{"compound": "reaction TaCp2(NH)* → TaCp(NH)* + (Cp)* on N-terminated ε-TaN(10-11)", "method": "rev-vdW-DF2", "remark": "the barrier may be far too high, as the path may not begin at the reactant's lowest pose; an earlier saddle may be higher", "Ta–C distance in the transition state, breaking bond [Å]": 3.06, "absolute value of the transition-state imaginary frequency, frozen slab [cm⁻¹]": 26, "net Bader charge on the adsorbate in the activated complex [e]": -0.89, "zero-point energy correction to the forward activation energy [eV]": -0.06}